Calculated properties

formula  space group  case  functional  remark  result
HfAu4Hg  No. 12  -  HISS  -  D(E) averaged from about 0.4 eV below to about 0.4 eV above EF 0.263 states/eV per atom
Ca2AuZn4Si3  No. 115  Hf_Ca center, 1/8 substitution  HSEsol  -  D(E) averaged from about 0.4 eV below to about 0.4 eV above EF 0.207 states/eV per atom
Ta3FeS6  No. 182  -  optPBE-vdW  -  D(E) averaged from about 0.4 eV below to about 0.4 eV above EF 0.346 states/eV per atom; DOS spin polarization near EF 0.61 %; max. atomic spin moment ms 0.421 μB
W3MoSe4Te4  No. 6  -  r2SCAN+D3(BJ)  -  D(E) averaged from about 0.4 eV below to about 0.4 eV above EF 0.242 states/eV per atom
CoAl3  No. 164  neutral V_Al center (12-fold site), periodic cell with 36 atoms  HSE06  doubtful: the run may have ended in a false, metastable or unconverged electronic or spin state  D(E) averaged from about 0.4 eV below to about 0.4 eV above EF 0.328 states/eV per atom; DOS spin polarization near EF -14.00 %; total magnetic moment per cell 10.48 μB; max. atomic spin moment ms 1.609 μB
HfTaSSe3  No. 156  neutral Ta_i center, periodic cell with 24 atoms  rVV10  -  D(E) averaged from about 0.4 eV below to about 0.4 eV above EF 0.512 states/eV per atom
Ta2Pt3S2Se8  No. 2  Bi_Ta center, 1/4 substitution  HSE06+D3(BJ)  -  D(E) averaged from about 0.4 eV below to about 0.4 eV above EF 0.099 states/eV per atom
rock-salt CrN  Fm-3m  Mg substituting for Cr, 1 in 16  HSE06  not the ground state  D(E) averaged from about 0.4 eV below to about 0.4 eV above EF 0.196 states/eV per atom; DOS spin polarization near EF 99.61 %; max. atomic spin moment ms 2.668 μB
HfSb  No. 198  -  mBEEF  -  D(E) averaged from about 0.4 eV below to about 0.4 eV above EF 0.381 states/eV per atom
YbZn11  I41/amd  -  HSE06  -  D(E) averaged from about 0.4 eV below to about 0.4 eV above EF 0.174 states/eV per atom
SnInO4  No. 119  -  GGA-PBEsol  -  D(E) averaged from about 0.4 eV below to about 0.4 eV above EF 1.057 states/eV per atom
La2Mn3RhP4  P-4m2  V substituting for Mn (site 3 of 3), 1 in 9  GGA-PBEsol  -  D(E) averaged from about 0.4 eV below to about 0.4 eV above EF 0.783 states/eV per atom
HfAuAl  No. 187  neutral Au_Hf center, periodic cell with 36 atoms  GGA-PBEsol  -  D(E) averaged from about 0.4 eV below to about 0.4 eV above EF 0.503 states/eV per atom
HfZrC2  No. 164  neutral Zr_i center, periodic cell with 36 atoms  optB88-vdW  -  D(E) averaged from about 0.4 eV below to about 0.4 eV above EF 0.217 states/eV per atom
Pd2CoNiSb8  No. 2  -  rVV10  -  D(E) averaged from about 0.4 eV below to about 0.4 eV above EF 0.512 states/eV per atom; E_mix (ref. PdNiSb4 and PdCoSb4, both P21/c) -0.501 meV/atom
V3WMn4  No. 47  neutral Mn_V center (14-fold site), periodic cell with 32 atoms  GGA-PBEsol  -  D(E) averaged from about 0.4 eV below to about 0.4 eV above EF 0.693 states/eV per atom; DOS spin polarization near EF 12.30 %; total magnetic moment per cell 3.505 μB; max. atomic spin moment ms 2.582 μB
CrCu7  No. 225  neutral V_Cr center, periodic cell with 32 atoms  r²SCAN  -  D(E) averaged from about 0.4 eV below to about 0.4 eV above EF 0.344 states/eV per atom; DOS spin polarization near EF -1.28 %; total magnetic moment per cell 12.61 μB; max. atomic spin moment ms 3.588 μB
D019 Mn3Ga  -  Co_Ga center, 1/6 substitution  GGA-PBEsol  not the ground state; doubtful: the cells may be in different spin or electronic states, so their differences needn't come from the stated change  D(E) averaged from about 0.4 eV below to about 0.4 eV above EF 1.193 states/eV per atom; DOS spin polarization near EF 2.55 %; total magnetic moment per cell 4.143 μB; max. atomic spin moment ms 1.877 μB
CaZrFe4Si4  P4/mmm  Al substituting for Si (5-fold site), 1 in 16  HSE06  -  D(E) averaged from about 0.4 eV below to about 0.4 eV above EF 0.268 states/eV per atom; DOS spin polarization near EF -18.08 %; max. atomic spin moment ms 1.671 μB
Co2Pt2Ni4Si3Ge  No. 107  -  SOGGA  -  D(E) averaged from about 0.4 eV below to about 0.4 eV above EF 0.705 states/eV per atom
Mn6Ga5  No. 194  Ge_Ga center (next to 9 Mn), 1/20 substitution  GGA-PBEsol  -  D(E) averaged from about 0.4 eV below to about 0.4 eV above EF 0.728 states/eV per atom; DOS spin polarization near EF 19.01 %; total magnetic moment per cell 46.87 μB; max. atomic spin moment ms 2.365 μB
Zr2Zn3  No. 127  neutral Zn_Zr center, periodic cell with 30 atoms  LDA  -  D(E) averaged from about 0.4 eV below to about 0.4 eV above EF 0.605 states/eV per atom
Ti2VAu  No. 131  Mn_Ti center, 1/16 substitution  r²SCAN  doubtful: the cells may be in different spin or electronic states, so their differences needn't come from the stated change  D(E) averaged from about 0.4 eV below to about 0.4 eV above EF 0.843 states/eV per atom; total magnetic moment per cell 7.044 μB
Bi4As3  R-3m  Mg substituting for Bi (3-fold site), 1 in 16  LDA  doubtful  D(E) averaged from about 0.4 eV below to about 0.4 eV above EF 0.471 states/eV per atom
VRh6Al  P4/mmm  Au substituting for Rh (site 2 of 2), 1 in 24  GGA-PBEsol  -  D(E) averaged from about 0.4 eV below to about 0.4 eV above EF 0.810 states/eV per atom
Fe2NiGa  No. 123  -  optB88-vdW  -  D(E) averaged from about 0.4 eV below to about 0.4 eV above EF 0.773 states/eV per atom; DOS spin polarization near EF -43.86 %; max. atomic spin moment ms 2.297 μB
SrAg4In8  No. 12  neutral H_i center, periodic cell with 26 atoms  vdW-DF3-opt1  -  D(E) averaged from about 0.4 eV below to about 0.4 eV above EF 0.328 states/eV per atom
RuRhPt2Al4  P4mm  Mn substituting for Ru, 1 in 4  r²SCAN  -  D(E) averaged from about 0.4 eV below to about 0.4 eV above EF 0.322 states/eV per atom; DOS spin polarization near EF -4.81 %; total magnetic moment per cell 3.068 μB; max. atomic spin moment ms 3.457 μB
Mn2CoSn  F-43m  -  r2SCAN+rVV10  doubtful: the run may have ended in a false, metastable or unconverged electronic or spin state  D(E) averaged from about 0.4 eV below to about 0.4 eV above EF 0.407 states/eV per atom; DOS spin polarization near EF -13.01 %; max. atomic spin moment ms 3.921 μB
SnSb3  Pmm2  neutral H interstitial, 32-atom cell  GGA-PBEsol  doubtful: it relaxed to a cell whose proportions differ from the given one's by over 8%  D(E) averaged from about 0.4 eV below to about 0.4 eV above EF 0.456 states/eV per atom
IrSn2  No. 225  As_Sn center, 1/16 substitution  rev-vdW-DF2  -  D(E) averaged from about 0.4 eV below to about 0.4 eV above EF 0.428 states/eV per atom
B20 PtAl  -  Ir_Al center, 1/32 substitution  HISS  -  D(E) averaged from about 0.4 eV below to about 0.4 eV above EF 0.188 states/eV per atom